Simulation summary

compound	case	method	remark	E_bind (>0 if bound) with respect to 2 separate F_i at 4.8 Å inside a-SiO₂, EF at the a-La₂O₃ valence-band maximum [eV]
V_O + 2 F near the a-La₂O₃/a-SiO₂ interface	0.5 Å into the amorphous La2O3 from interface 1	r2SCAN	one site in one model; a nearby site is lower; a lower state of another sort isn't counted; a lower structure may be missing; not checked against measurements	6.60